Calculated properties

r2SCAN+rVV10 on r2SCAN geometries run on Cu (Fm-3m, No. 225), (111) cleavage through a layer of substitutional As on Cu sites, 4.52 As atoms/nm² (1 per 4 primitive surface cells), charge-neutral supercell, cleaved between atomic layers 2.06 Å apart (remark: not checked against measurements) finished: rigid ΔW_sep per As atom (doped minus pure crystal) = -1.21 eV, peak cohesive stress in unrelaxed cleavage, approximated by the stress at r2SCAN's peak-stress opening = 18.3 GPa, relative change in peak traction compared with the pure crystal, estimated at the r2SCAN peak opening = -24.0 %
r²SCAN run on Si (Fd-3m, No. 227), (100) cleavage through a layer of substitutional As on Si sites, 1.69 As atoms/nm² (1 per 4 primitive surface cells), charge-neutral supercell, cleaved between atomic layers 1.36 Å apart (remark: not checked against measurements) finished: rigid ΔW_sep per As atom (doped minus pure crystal) = -2.28 eV, peak tensile stress in unrelaxed cleavage = 31.4 GPa, relative change in cohesive strength (peak traction) vs. the pure crystal = -6.8 %
r²SCAN run on AlN (P63mc), cleavage through a sheet of As on N sites in the (10-10) plane, wurtzite structure, 1.62 As per nm² or 1 per 4 primitive cells of the plane, neutral cell, cut between atomic planes 1.79 Å apart, with Al and N outermost on both sides (remark: not checked against measurements) finished: rigid ΔW_sep per As atom (doped minus pure crystal) = -2.26 eV, peak tensile stress in unrelaxed cleavage = 41.4 GPa, relative change in cohesive strength (peak traction) vs. the pure crystal = -7.1 %